| Compound | Space group | System | Method | Remark | Result |
|---|---|---|---|---|---|
| hydroxylated α-cristobalite SiO2(101) (single silanols, 4.9 OH/nm²) | - | gain peak (mostly the O-H stretch of hydrogen-bonded OH bonded to Si; the lower in wavenumber of 2 such) in the infrared difference spectrum (after less before, reacting groups only, field normal to the surface, 20 cm-1 line width) of the step Ru(chd)(CO)3 → Ru(chd)(CO)2* + CO (chd = 1,3-cyclohexadiene), 1.6 nm² cell | r²SCAN+rVV10 | such values missed their lab check in r2SCAN+rVV10; the product may have lower forms | harmonic frequency 3682 1/cm |
| hydroxylated hexagonal La2O3(0001) surface with 10.0 OH/nm² | - | band of the Si-O stretch of O bonded to three La and Si (mixed with the symmetric La-O stretch of O bonded to three La and Si; one mode per cell) at the reacting site after the step O-H* + SiMe3(NMe2) → O-SiMe3* + HNMe2, 1.2 nm² cell | PBEsol | such values missed their lab check in r2SCAN+rVV10; one of several forms of this termination; the product may have lower forms | harmonic frequency 918 1/cm |
| fluorinated α-Al2O3(0001), with 15.3 bridging F per nm² | - | band of the antisymmetric Al-F stretch of F bonded to two Al (mixed with the Al-F stretch of F bonded to two Al; the higher in wavenumber of 2 such; 2 modes per cell), 1.4 nm² cell | PBEsol | such values missed their lab check in r2SCAN+rVV10 | ω_harm (intensity-weighted mean) 568 1/cm |
| bare Co(0001) | - | band of the C-C stretch of CH bonded to two C (the 2nd highest in wavenumber of 4 such; one mode per cell) at the reacting site after the step aniline → NHPh* + H* (aniline dissociates at a bond to H), 0.8 nm² cell | r²SCAN+rVV10 | such values missed their lab check in r2SCAN+rVV10; the product may have lower forms | harmonic frequency 1355 1/cm; harmonic frequency ω of the deuterated analog (D for H) 1349 1/cm |
| bare Mo(110) | - | loss peak (mostly the antisymmetric deformation of CH3 bonded to three Mo) in the infrared difference spectrum (after less before, reacting groups only, field normal to the surface, 20 cm-1 line width) of the step Me* → CH2* + H* (earlier: Me is adsorbed alone), 1.1 nm² cell | r²SCAN+rVV10 | such values missed their lab check in r2SCAN+rVV10; the product may have lower forms | harmonic frequency 1296 1/cm |
| diamond (carbon) | - | native carbon interstitial, charge -2, Cs symmetry, further mode above the host's phonon bands: the highest of 2, largest on a C with 4 C as neighbours | r2SCAN | the structure may be metastable in r2SCAN | harmonic vibrational frequency 1432 1/cm |
| monoclinic hafnium dioxide | No. 14 | complex of lanthanum substituting for hafnium and carbon substituting for oxygen, charge 0, at a 4-fold site of O, C1 symmetry, local vibrational mode: the 2nd highest of 2, an asymmetric Hf-C-Hf stretch | r2SCAN | its lab check passed, but had no case like this; may lie within the host's longitudinal optical band | harmonic vibrational frequency 831 1/cm |
| β-Si3N4(0001) with 6.0 NH2 and 6.0 NH per nm² | - | band of the rock of NH2 bonded to Si (2 modes per cell) at the reacting site after the step N-H* + Si(nPr)(OMe)3 → N-Si(nPr)(OMe)2* + MeOH, 1.5 nm² cell | PBEsol | such values missed their lab check in r2SCAN+rVV10; the product may have lower forms | ω_harm (intensity-weighted mean) 894 1/cm |
| Ru(0001), with a quarter layer of O in hcp hollows (2×2) | - | band of the antisymmetric Ti-O stretch of O bonded to three Ru and Ti (mixed with the Ru-O stretch of O bonded to three Ru and Ti; symmetric Ti-N stretch of N bonded to two C and Ti; one mode per cell) at the reacting site after the step Ti(NMe2)4 → Ti(NMe2)3* + NMe2*, 1.0 nm² cell | rev-vdW-DF2 | such values missed their lab check in r2SCAN+rVV10; the product may have lower forms | harmonic frequency 556 1/cm |
| (2×1)-reconstructed Si(100) surface with each dimer atom capped by a single H | - | band of the C-C stretch of CH3 bonded to C (mixed with the rock of CH3 bonded to C; bend of CH bonded to two C and Ru; the lower in wavenumber of 2 such; one mode per cell) at the reacting site after the step Si-H* + Ru(EtCp)(dmpd) → Si-Ru(EtCp)* + Hdmpd (dmpd = 2,4-dimethylpentadienyl), 1.2 nm² cell | PBEsol | the product may have lower forms | harmonic frequency 962 1/cm |
| diamond-cubic germanium | No. 227 | carbon-vacancy complex, at the measured lattice, charge -3, C3v symmetry, local vibrational mode: the only one, 2-fold degenerate | r2SCAN | a nearby empty level may soften the modes too much | harmonic vibrational frequency 634 1/cm; harmonic mode frequency ω (64-site supercell, Brillouin zone sampled at one point) 629 1/cm; vibrational frequency in the harmonic approximation with the defect's C labelled as ¹³C rather than ¹²C 610 1/cm |
| wurtzite aluminum nitride | - | complex of a native nitrogen interstitial and scandium substituting for aluminum, charge 0, Cs symmetry, local vibrational mode: the only one, mainly a stretch of N-N | PBEsol at r²SCAN's lattice | - | harmonic vibrational frequency 1281 1/cm |
| BN | F-43m | C on B's site next to Mg on B's site, charge -2, C1 symmetry, local vibrational mode: the only one | HSE06 at r²SCAN's lattice | may lie within the host's longitudinal optical band | harmonic vibrational frequency 1377 1/cm |
| bare InP(110) | - | band of the rock of CH3 bonded to Si (mixed with the antisymmetric Si-C stretch of CH3 bonded to Si; the 4th highest in wavenumber of 4 such; 2 modes per cell) at the reacting site after the step SiMe3(NMe2) → SiMe3* + NMe2*, 1.5 nm² cell | r²SCAN+rVV10 | the product may have lower forms | ω_harm (intensity-weighted mean) 702 1/cm; harmonic frequency ω of the deuterated analog (D for H) 539 1/cm |
| amorphous InGaZnO4 with 6.9 OH per nm² | - | loss peak (mostly the Si-H stretch of SiH2 bonded to N and O; the lower in wavenumber of 2 such) in the infrared difference spectrum (after less before, reacting groups only, field normal to the surface, 20 cm-1 line width) of the step O-SiH2(NHtBu)* + H2O → O-SiH2(OH)* + tBuNH2 (earlier: SiH2(NHtBu)2 binds at O-H and loses NHtBu as tBuNH2), 1.2 nm² cell | r²SCAN+rVV10 | such values missed their lab check in r2SCAN+rVV10; one small patch, and a learned potential made the glass; the product may have lower forms | harmonic frequency 2155 1/cm |
| hydroxylated bixbyite Y2O3(111) slab carrying 3.1 bridge-bonded OH per nm² | - | band of the rock of CH3 bonded to Si (the 3rd highest in wavenumber of 3 such; one mode per cell) at the reacting site after the step O-H* + SiMe3(NMe2) → O-SiMe3* + HNMe2, 1.9 nm² cell | rev-vdW-DF2 | such values missed their lab check in r2SCAN+rVV10; the product may have lower forms | harmonic frequency 652 1/cm |
| bare Ir(111) | - | band of the symmetric C-H stretch of CH2 bonded to C and Ir (mixed with the antisymmetric C-H stretch of CH3 bonded to C; one mode per cell) at the reacting site before the step ZnEt* → Zn* + Et* (earlier: ZnEt2 dissociates at its bond to Et), 1.0 nm² cell | PBEsol | such values missed their lab check in r2SCAN+rVV10 | harmonic frequency 2936 1/cm |
| alpha-gallium(III) nitride | - | complex of a native gallium interstitial and boron substituting for gallium, charge +1, Cs symmetry, local vibrational mode: the highest of 2, mainly a stretch of N-B | PBEsol at r²SCAN's lattice | - | harmonic vibrational frequency 1745 1/cm |
| α-calcium fluoride | - | complex of hydrogen at an interstitial site and a native fluorine interstitial, charge 0, C3v symmetry, local vibrational mode: the 2nd highest of 4, a bend or wag of H across its bond to F, 2-fold degenerate | r2SCAN | - | harmonic vibrational frequency 1161 1/cm; harmonic wavenumber with deuterium substituted for the hydrogen atom of the defect 832 1/cm |
| bare (111)-oriented Rh | - | band of the rock of CH3 bonded to C (mixed with the twist of CH2 bonded to C and Zn; twist of CH2 bonded to C and Rh; the highest in wavenumber of 4 such; 2 modes per cell) at the reacting site after the step ZnEt2 → ZnEt* + Et*, 1.0 nm² cell | r²SCAN+rVV10 | such values missed their lab check in r2SCAN+rVV10; the product may have lower forms | ω_harm (intensity-weighted mean) 1223 1/cm; harmonic frequency ω of the deuterated analog (D for H) 965 1/cm |
| bare (110)-oriented W | - | band of the skeletal bend at C bonded to Mo and O (mixed with the skeletal bend at Mo bonded to five C and four W; 4 modes per cell) at the reacting site after the step Mo(CO)6 → Mo(CO)5* + CO*, 1.1 nm² cell | r²SCAN+rVV10 | such values missed their lab check in r2SCAN+rVV10; the product may have lower forms | ω_harm (intensity-weighted mean) 517 1/cm |
| zinc-blende SiGe | F-43m | C on Si's site next to a vacancy of Si, an ordered alloy, charge -1, Cs symmetry, local vibrational mode: the highest of 3 | PBEsol at r²SCAN's lattice | the ground state's spin is unsure; the cell may be too small | harmonic mode frequency ω (64-site supercell, Brillouin zone sampled at one point) 522 1/cm |
| bare (-111) surface of monoclinic ZrO2 | - | band of the Mo-Cl stretch of Cl bonded to Mo (one mode per cell) at the reacting site after the step MoO2Cl2 → MoO2Cl* + Cl*, 1.3 nm² cell | PBEsol | such values missed their lab check in r2SCAN+rVV10; the product may have lower forms | harmonic frequency 407 1/cm |
| hexagonal germanium oxide | - | silicon substituting for germanium, charge 0, C2 symmetry, local vibrational mode: the 4th highest of 10, mostly of atoms other than the defect's Si | r2SCAN | its lab check passed, but had no case like this; may lie within the host's longitudinal optical band | harmonic vibrational frequency 1012 1/cm |
| cubic gallium(III) phosphide | - | complex of oxygen substituting for phosphorus and oxygen substituting for phosphorus, charge -2, C1 symmetry, local vibrational mode: the highest of 5, mainly a stretch of Ga-O | RPBE at r²SCAN's lattice | the cell may be too small | harmonic mode frequency ω (64-site supercell, Brillouin zone sampled at one point) 576 1/cm |
| a-Si2N2O surface (1.7 NH2 nm⁻², 3.4 OH nm⁻², 3.4 NH nm⁻²) | - | band of the Si-N stretch of NH2 bonded to Si (2 modes per cell), 1.2 nm² cell | PBEsol | such values missed their lab check in r2SCAN+rVV10; one small patch, and a learned potential made the glass | ω_harm (intensity-weighted mean) 860 1/cm |